DFT (r2SCAN) predicts that the dilute limit of Cu doping in hexagonal AlB2 (P6/mmm, #191) (remark: it replaces Al; with a chemical potential of 0.0 eV for the replaced atom) has a solution enthalpy referenced to the pure solute element of 0.45 eV.

DFT (r2SCAN) gives a dilute Cu solute in L12 MnNi3 (Pm-3m) (remark: it replaces Ni; with a chemical potential of -0.11 eV for the replaced atom) a solution enthalpy referenced to the pure solute element of 0.14 eV.

DFT (r2SCAN) predicts that the dilute limit of P doping in A15 Nb3Ge (remark: it replaces Ge; with a chemical potential of -1.53 eV for the replaced atom) has a solution enthalpy referenced to the pure solute element of -2.20 eV.

DFT (r2SCAN) gives the dilute limit of Si doping in cubic Mn2Al3 (P4132, #213) (remark: it replaces Mn; with a chemical potential of -0.49 eV for the replaced atom) a solution enthalpy referenced to the pure solute element of 0.23 eV.

DFT (r2SCAN) predicts that a dilute Mn solute in beta1-Cu3Al (Fm-3m) (remark: it replaces Cu; with a chemical potential of -0.06 eV for the replaced atom) has a solution enthalpy referenced to the pure solute element of -0.02 eV.

DFT (r2SCAN) gives a dilute Ba solute in CsCl-type RuSi (Pm-3m) (remark: it replaces Si; with a chemical potential of -1.3 eV for the replaced atom) a solution enthalpy referenced to the pure solute element of 4.94 eV.

DFT (r2SCAN) gives a dilute Si solute in L12 TiAl3 (Pm-3m) (remark: it replaces Al; with a chemical potential of -0.22 eV for the replaced atom) a solution enthalpy referenced to the pure solute element of 0.34 eV.

DFT (r2SCAN) gives the dilute limit of In doping in cubic ScCo3C (Pm-3m, #221) (remark: it replaces Sc; with a chemical potential of -0.83 eV for the replaced atom) a solution enthalpy referenced to the pure solute element of 0.56 eV.

DFT (r2SCAN) gives a dilute O solute on N's site in La3V2N6 (I4/mmm) (remark: with a chemical potential of -1.93 eV for the replaced atom) a solution enthalpy referenced to the pure solute element of -4.99 eV.

DFT (r2SCAN) predicts that dilute oxygen replacing carbon (OC) in antiperovskite Sc3SnC (remark: with a chemical potential of -2.45 eV for the replaced atom) has a solution enthalpy referenced to the pure solute element of -6.19 eV.

DFT (r2SCAN) predicts that dilute nitrogen replacing boron (NB) in tetragonal Fe2B (remark: with a chemical potential of -0.73 eV for the replaced atom) has a solution enthalpy referenced to the pure solute element of 1.36 eV.

DFT (r2SCAN) predicts that a dilute Mg solute in SrPdSn3 (I4mm) (remark: it replaces Sn; with a chemical potential of -0.09 eV for the replaced atom) has a solution enthalpy referenced to the pure solute element of -0.20 eV.

DFT (r2SCAN) predicts that the dilute limit of Bi doping in orthorhombic Zr2Ga3 (Fdd2, #43) (remark: it replaces Ga; with a chemical potential of -0.53 eV for the replaced atom) has a solution enthalpy referenced to the pure solute element of 0.80 eV.

DFT (r2SCAN) gives the dilute limit of Ni doping in rhombohedral SrRuO3 (R-3c, #167) (remark: it replaces Ru; with a chemical potential of -1.2 eV for the replaced atom) a solution enthalpy referenced to the pure solute element of -1.78 eV.

DFT (r2SCAN) gives a dilute Ir solute in ErCd3 (Cmcm) (remark: it replaces Cd; with a chemical potential of -0.17 eV for the replaced atom) a solution enthalpy referenced to the pure solute element of -0.51 eV.

DFT (r2SCAN) predicts that a dilute W solute in Mo2C (Pbcn) (remark: it replaces Mo; with a chemical potential of -0.08 eV for the replaced atom) has a solution enthalpy referenced to the pure solute element of 0.06 eV.